{"formula": "TiAlN2", "sg": "I41/amd, no. 141", "case": "Ru replacing Ti, chemically ordered alloy", "xc": "optB86b-vdW on r2SCAN geometries", "remark": "not checked against measurements", "solution energy of Ru relative to bulk Ru and bulk Ti [eV]": 4.17}
{"formula": "WSi2", "sg": "I4/mmm, no. 139", "case": "B trapped at a vacancy of Si, B coordinated by 5 Si and 5 W, vacancy formation energy included, B referenced to α-rhombohedral boron and removed Si to elemental Si", "xc": "RPBE on rescaled r2SCAN geometries", "remark": "not checked against measurements; vacancy energies converge slowly with the cell's size in this crystal", "solution energy E_sol excluding zero-point energy [eV]": 1.38}
{"formula": "NiSi", "sg": "Pnma", "case": "interstitial Ge", "xc": "PBEsol on r2SCAN geometries", "remark": "not checked against measurements; it pushes an atom of Si off its site", "Ge defect formation energy (reference: elemental bulk Ge) [eV]": 3.32}
{"formula": "Ni3Al", "sg": "Pm-3m, no. 221", "case": "H trapped at a vacancy of Al, H coordinated to 5 Ni, one Ni atom shifted from its own site onto the Al sublattice, vacancy formation energy included, H referenced to H2 gas and removed Al to elemental Al", "xc": "PBEsol on rescaled r2SCAN geometries", "remark": "not checked against measurements; run without spin, though r2SCAN would give the crystal moments; run without spin, though it lies lower with spin", "solution energy E_sol excluding zero-point energy [eV]": 2.99, "solution energy with zero-point vibrational energy (ZPVE) evaluated at the r2SCAN level [eV]": 3.02}
{"formula": "Nb", "sg": "Im-3m, no. 229", "case": "Si in an interstitial position", "xc": "r2SCAN meta-GGA", "remark": "not checked against measurements", "Si defect formation energy (reference: elemental bulk Si) [eV]": 1.32}
{"formula": "additional tin atom in the amorphous Ru50Ta50 matrix", "case": "relaxed from the largest voids, site-averaged", "xc": "RPBE on r2SCAN geometries", "remark": "not checked against measurements; a learned potential made the glass", "formation energy in the Sn-rich limit (bulk Sn reference) [eV]": 0.54}
{"formula": "additional strontium atom in the amorphous SiO2 matrix", "case": "total charge +2, EF halfway between the band edges, sample mean over cells with the metal at each cell's lowest-energy site", "xc": "HSE06 on r2SCAN geometries", "remark": "not checked against measurements; a learned potential made the glass", "E_sol (ref. free Sr atom) [eV]": -4.37}
{"formula": "Cu", "sg": "Fm-3m, no. 225", "case": "P in an interstitial position, most favorable site, P coordination: 6 Cu, host Cu off-lattice, P reference: P2(g)", "xc": "r2SCAN meta-GGA", "remark": "not checked against measurements", "solution energy E_sol excluding zero-point energy [eV]": 1.43, "heat of solution with zero-point correction [eV]": 1.47}
{"formula": "MoC", "sg": "P-6m2", "case": "Al on Mo's site", "xc": "r2SCAN meta-GGA", "remark": "not checked against measurements", "solution energy of Al relative to bulk Al and bulk Mo [eV]": 2.87}
{"formula": "additional magnesium atom in the amorphous Si2N2O matrix", "case": "total charge +2, EF halfway between the band edges, sample mean over cells with the metal at each cell's lowest-energy site", "xc": "r2SCAN meta-GGA", "remark": "not checked against measurements; a learned potential made the glass; the guest binds to a flaw of the glass in some cells", "formation energy in the Mg-rich limit (bulk Mg reference) [eV]": -0.02, "E_sol (ref. free Mg atom) [eV]": -1.73}
{"formula": "an extra Y atom in amorphous Si3N4", "case": "charge 0, mean over cells' lowest sites", "xc": "r2SCAN meta-GGA", "remark": "not checked against measurements; a learned potential made the glass; the guest binds to a flaw of the glass in some cells; an electronic state is unsure; charge or spin leaves the guest in some cells", "formation energy in the Y-rich limit (bulk Y reference) [eV]": -1.21, "E_sol (ref. free Y atom) [eV]": -5.32}
{"formula": "MoP", "sg": "P-6m2, no. 187", "case": "Al replacing P", "xc": "optB86b-vdW on r2SCAN geometries", "remark": "not checked against measurements", "solution energy of Al relative to bulk Al and bulk P [eV]": 1.66}
{"formula": "hydrogenated amorphous silicon, with 10% H (modelled as H12Si108)", "case": "one H2 molecule, at one cell's lowest site, centred 2.7 Å from the nearest atom of the undisturbed glass, closest contact H to H 2.37 Å", "xc": "r2SCAN+rVV10", "remark": "not checked against measurements; a learned potential made the glass", "incorporation energy E_inc (free-gas reference, negative means bound) [eV]": -0.13, "ZPE correction to the solution energy [eV]": 0.04}
{"formula": "additional rhodium atom in the amorphous HfSiO4 matrix", "case": "total charge +3, EF halfway between the band edges, sample mean over cells with the metal at each cell's lowest-energy site", "xc": "r2SCAN meta-GGA", "remark": "not checked against measurements; a learned potential made the glass", "formation energy in the Rh-rich limit (bulk Rh reference) [eV]": 4.50, "E_sol (ref. free Rh atom) [eV]": -0.91}
{"formula": "TiN", "sg": "Fm-3m", "case": "Co on Ti's site", "xc": "PBEsol on r2SCAN geometries", "remark": "not checked against measurements", "solution energy of Co relative to bulk Co and bulk Ti [eV]": 4.41}
{"formula": "a-C:H with a hydrogen content of 36 at.% (simulation cell C96H54)", "case": "one CO2 molecule, lowest-energy site in one cell, centered 2.05 Å from the nearest atom of the pristine glass, shortest contact O–H 2.27 Å", "xc": "rev-vdW-DF2 on r2SCAN+rVV10 geometries", "remark": "not checked against measurements; the glass is a bond-switching model; for the intact gas, which may also react with the glass", "incorporation energy E_inc (free-gas reference, negative means bound) [eV]": 0.20}